Simulation summary

monoclinic W$_3$TaS$_7$Se in Cm, monoclinic was studied in optB88-vdW, where its density of states N(E) averaged over approximately E$_F$ ± 0.4 eV equals 0.273 states/eV per atom.
A neutral Mg monovacancy (site 1 of 5) in monoclinic Mg$_{13}$Co intermetallic in C2/m, monoclinic (28-atom supercell) was studied in DFT-r2SCAN, where its density of states N(E) averaged over approximately E$_F$ ± 0.4 eV equals 0.420 states/eV per atom.
Within AM05, Zr substituting for W in VW2CN2 in P-6m2 (1 in 8) is found to have a density of states N(E) averaged over approximately E$_F$ ± 0.4 eV of 0.221 states/eV per atom.
Substitutional Co on the Ni site (12-fold site) in tetragonal TiNi$_5$Si (titanium nickel silicide) in P4/mmm, tetragonal (1 of 20 replaced) was studied in DFT-HSE06, where its density of states N(E) averaged over approximately E$_F$ ± 0.4 eV equals 0.108 states/eV per atom.
A neutral Te vacancy (next to 2 Bi and 4 In) in In3BiTe4 in I4/mmm (32-atom cell) was studied in DFT-PBEsol, where its density of states N(E) averaged over approximately E$_F$ ± 0.4 eV equals 0.415 states/eV per atom.
tetragonal ordered Zr$_{2.5}$Ti$_{0.5}$Ir in P$\bar{4}$m2, tetragonal was studied in DFT-HSE06, where its density of states N(E) averaged over approximately E$_F$ ± 0.4 eV equals 0.945 states/eV per atom.
Substitutional As on the Si site in orthorhombic FeAl$_3$Si$_2$ (iron aluminum silicide) in Pbcn, orthorhombic (1 of 8 replaced) was studied in optB86b-vdW, where its density of states N(E) averaged over approximately E$_F$ ± 0.4 eV equals 0.242 states/eV per atom.
Within MS-B86bl, substitutional Sr on the Ti site (next to 10 Pd and 4 Ti) in tetragonal Ti$_3$Pd$_5$ intermetallic in P4/mmm, tetragonal (1 of 12 replaced) is found to have a density of states N(E) averaged over approximately E$_F$ ± 0.4 eV of 0.716 states/eV per atom.
Substitutional Pb on the Mn site in CuAu-I-type PdMn (1 of 16 replaced) was studied in r²SCAN+rVV10, where its density of states N(E) averaged over approximately E$_F$ ± 0.4 eV equals 0.332 states/eV per atom, its spin polarisation of the electronic states near the Fermi level equals -0.63 %, its M$_{tot}$ per cell equals 4.278 Bohr magnetons and its highest spin magnetic moment among all atomic sites equals 4.279 Bohr magnetons.
Within DFT-PBEsol, substitutional Ga on the Au site in tetragonal Hf$_5$Co$_2$Au intermetallic in I4/mcm, tetragonal (1 of 4 replaced) is found to have a density of states N(E) averaged over approximately E$_F$ ± 0.4 eV of 1.043 states/eV per atom.
Substitutional Ni on the Pt site in tetragonal MgPtIn$_4$ intermetallic in I4/mcm, tetragonal (1 of 4 replaced) was studied in SCAN+rVV10, where its density of states N(E) averaged over approximately E$_F$ ± 0.4 eV equals 0.369 states/eV per atom.
Within DFT-r2SCAN, a neutral Y monovacancy in cubic Y$_6$In$_2$O (yttrium indium oxide) in Fm$\bar{3}$m, cubic (36-atom supercell) is found to have a density of states N(E) averaged over approximately E$_F$ ± 0.4 eV of 0.859 states/eV per atom.
Substitutional Ni on the Nb site in 2H-niobium disulphide (1 of 8 replaced) was studied in optPBE-vdW (remark: doubtful: the cells may differ in a second way, such as a distortion that only some of them made, so their differences needn't come from the stated change), where its density of states N(E) averaged over approximately E$_F$ ± 0.4 eV equals 0.570 states/eV per atom.
Within vdW-DF2, substitutional Al on the Pt site in cubic PtAg$_3$ intermetallic in Pm$\bar{3}$m, cubic (1 of 8 replaced) is found to have a density of states N(E) averaged over approximately E$_F$ ± 0.4 eV of 0.267 states/eV per atom.
orthorhombic LaYCo$_4$ intermetallic in Pmmm, orthorhombic was studied in AM05, where its density of states N(E) averaged over approximately E$_F$ ± 0.4 eV equals 1.065 states/eV per atom, its spin polarisation of the electronic states near the Fermi level equals -49.96 % and its highest spin magnetic moment among all atomic sites equals 0.797 Bohr magnetons.
Within optB88-vdW, CaMgAu2 in P4/mmm is found to have a density of states N(E) averaged over approximately E$_F$ ± 0.4 eV of 0.392 states/eV per atom.
Within DFT-r2SCAN, a neutral N interstitial in trigonal Au$_5$Cu$_3$Sn$_8$ intermetallic in P3m1, trigonal (48-atom supercell) is found to have a density of states N(E) averaged over approximately E$_F$ ± 0.4 eV of 0.340 states/eV per atom.
Ba substituting for Sr in Sr2IrAuC in P4/mmm (1 in 12) was studied in vdW-DF-cx, where its density of states N(E) averaged over approximately E$_F$ ± 0.4 eV equals 0.353 states/eV per atom.
Within optB88-vdW, orthorhombic LaIrIn$_4$ intermetallic in Pmma, orthorhombic (remark: doubtful: the average over energy may be far from the value at the Fermi level itself, and can even change the other way) is found to have a density of states N(E) averaged over approximately E$_F$ ± 0.4 eV of 0.416 states/eV per atom.
Within PBEsol+SOC, Te substituting for Bi in CuZnBi in F-43m (25% Te) (remark: doubtful) is found to have a density of states N(E) averaged over approximately E$_F$ ± 0.4 eV of 0.291 states/eV per atom.
Substitutional Sr on the La site in orthorhombic La$_2$IrIn$_8$ intermetallic in Cmmm, orthorhombic (1 of 6 replaced) was studied in DFT-PBEsol, where its density of states N(E) averaged over approximately E$_F$ ± 0.4 eV equals 0.409 states/eV per atom.
trigonal TiHf$_3$Se$_4$Te$_4$ in P3m1, trigonal was studied in HSE06+D3(BJ), where its density of states N(E) averaged over approximately E$_F$ ± 0.4 eV equals 0.212 states/eV per atom.
Within r²SCAN+SOC, orthorhombic WHg$_2$TlF$_6$ (tungsten mercury thallium fluoride) in Immm, orthorhombic is found to have a density of states N(E) averaged over approximately E$_F$ ± 0.4 eV of 0.595 states/eV per atom.
Within rMS-RPBEl, a neutral Al vacancy (site 4 of 5) in Sr2Al7Si in P-4m2 (40-atom cell) is found to have a density of states N(E) averaged over approximately E$_F$ ± 0.4 eV of 0.296 states/eV per atom.